Calculated properties

According to r²SCAN, Ag<sub>2</sub>Pt<sub>5</sub>Fe [I4/mmm, no. 139] has a N(E<sub>F</sub>) of 0.48 per eV per atom.